Ba2ScBiPb2O9 (#65), on the lattice of Ba2ScBiTi2O9
functional: optB88-vdW
mean electron effective mass: 0.43 electron masses

MgScAlTe4 (#82), +1% uniaxial strain along [110]
functional: GGA-PBEsol
mean electron effective mass: 0.51 electron masses

AlB4N5 (#119), -1.5% biaxial strain in the (100) plane
functional: GGA-PBEsol
mean electron effective mass: 0.51 electron masses

Zn3InGaSe6 (R3)
functional: HSE
mean electron effective mass: 0.16 electron masses

BaSrAgAs (#216)
functional: HLE17
mean electron effective mass: 0.19 electron masses

wurtzite MgTe (#186)
functional: HSE
mean electron effective mass: 0.18 electron masses

Mg7S3Te4 (#160)
functional: r²SCAN
mean electron effective mass: 0.28 electron masses

BeCd2Se2Te (#156)
functional: GGA-PBEsol
mean electron effective mass: 0.10 electron masses

Mg2AgAlSe4 (#121)
functional: GGA-PBEsol
mean electron effective mass: 0.16 electron masses

PbMg5Se4Te2 (#156)
functional: SG4
mean electron effective mass: 0.84 electron masses

C2H4N2Se2 (#14)
functional: r2SCAN+D3(BJ)
mean electron effective mass: 1.12 electron masses

YSc3O6 (R-3)
functional: MS-B86bl
mean electron effective mass: 1.41 electron masses

BaTi2InO6 (Cm)
functional: r²SCAN
mean electron effective mass: 1.35 electron masses

Y2O2Te (I4/mmm), -1% biaxial strain in the (110) plane
functional: rSCAN
remark: doubtful
mean electron effective mass: 1.80 electron masses

Ca3MgO12 (#5)
functional: r²SCAN
mean electron effective mass: 1.94 electron masses

C18H12P4 (P-1)
functional: r2SCAN+D3(BJ)
mean electron effective mass: 1.11 electron masses